DFT results

[r2SCAN] CoIrGe2 (space group Pmn21): average distance between Ir and its 6 nearest neighbours = 2.478 Å